First-principles data

Co replacing Al at the coincidence heterointerface of Al3Sc(111) and the Ta-terminated (0001) face of WC-prototype TaN, most stable site, solute coverage 1 atom per 0.87 nm², 1:4 coincidence cell, 0° rotation, TaN strained -1.6% and -1.6%; DFT (r2SCAN) (remark: an idealized interface, with no sites tried inside the TaN); minimum Co-Al distance from the solute: 2.71 Å; minimum Co-Sc distance from the solute: 2.85 Å; local magnetic moment of the Co solute from Hirshfeld analysis: 1.63 Bohr magnetons; volume of the Voronoi polyhedron around the Co solute: 16.3 Å3